Computed values

[RPBE on rescaled r2SCAN geometries] Cu in Fm-3m, cleavage through a sheet of interstitial H in the (111) plane, 18.09 H per nm² or 1 per primitive cell of the plane, neutral cell, cut between atomic planes 2.06 Å apart (remark: not checked against measurements): relaxed cleavage energy (sum over both faces) = 0.723 J/m^2
[r2SCAN+rVV10 on r2SCAN geometries] Al in Fm-3m, cleavage through a sheet of Cu on Al sites in the (111) plane, 3.63 Cu per nm² or 1 per 4 primitive cells of the plane, neutral cell, cut between atomic planes 2.30 Å apart (remark: not checked against measurements): relaxed cleavage energy (sum over both faces) = 2.25 J/m^2
[r2SCAN+rVV10 on rescaled PBEsol geometries] Co in P63/mmc, cleavage through a sheet of Pd on Co sites in the (0001) plane, 4.78 Pd per nm² or 1 per 4 primitive cells of the plane, neutral cell, cut between atomic planes 1.98 Å apart (remark: not checked against measurements): relaxed cleavage energy (sum over both faces) = 4.61 J/m^2